DFT results

Task: estimate the r2SCAN meta-GGA result for GaSe2Y3 [#71] (-2% biaxial strain in the (001) plane).
Answer: distance from Se to its farthest first-shell neighbor 2.933 angstrom and ε_⊥ (normal to the (001) plane) 1.421 %

Task: estimate the r2SCAN+rVV10 result for ordered Sn0.75Ge0.25Se [#6] (-0.75% uniaxial strain along [010]).
Answer: distance from Se to its farthest first-shell neighbor 2.792 angstrom and mean ε_trans 0.335 %

Q: What does r2SCAN meta-GGA give for Be2CdS2Se [#44] (+0.8% uniaxial strain along [100])?
A: The distance from Se to its farthest first-shell neighbor is 2.241 angstrom and the mean ε_trans is -0.174 %.

Task: estimate the r2SCAN meta-GGA result for AsP2SeY4 [#10] (+1.5% biaxial strain in the (001) plane).
Answer: distance from Se to its farthest first-shell neighbor 2.954 angstrom and ε_⊥ (normal to the (001) plane) -1.095 %

Task: estimate the HSE06+D3 result for SSe2 [#5] (+1% biaxial strain in the (010) plane).
Answer: distance from Se to its farthest first-shell neighbor 2.352 angstrom

Task: estimate the HSE06 hybrid DFT result for NaLiZrSe3 [C2/m] (+0.8% biaxial strain in the (001) plane).
Answer: distance from Se to its farthest first-shell neighbor 2.972 angstrom and ε_⊥ (normal to the (001) plane) -0.475 %

Q: What does HSE06 hybrid DFT give for Be3SeTe3Zn [#6] (-2% biaxial strain in the (100) plane)?
A: The distance from Se to its farthest first-shell neighbor is 2.427 angstrom and the ε_⊥ (normal to the (100) plane) is 0.971 %.

Task: estimate the r2SCAN+D3(BJ) result for AlInSe3 [#12] (at 1.5 GPa).
Answer: distance from Se to its farthest first-shell neighbor 2.786 angstrom and ΔV/V -4.666 %